Computed values

## Sn6SSe4Te (space group P3m1)
PET-OMat-S (machine-learned potential) results
C44: 13.90 GPa
VRH Poisson's ratio: 0.326
vL (polycrystal): 2.870 km/s
polycrystalline shear wave velocity: 1.458 km/s
elastic-constant Debye temperature TD: 159.6 K

## Zr3TiCo4Si4 (space group I4mm)
r²SCAN results
cell volume per atom: 14.5 Å^3/atom